With r²SCAN+rVV10, we obtain for the Li(100)/Fe$_{3}$Al$_{2}$Si$_{4}$(010) interface a work of separation of 2.28 J/m², a shortest distance across of 2.38 Å and a contact potential of -2.07 eV.
Calculations on Ca$_{3}$BiN(100) covered by SnSe(010) [Cmcm] with r²SCAN+rVV10 with HSE06 band edges yield a valence offset (film less substrate) of -0.794 eV and a conduction offset (film less substrate) of -1.01 eV.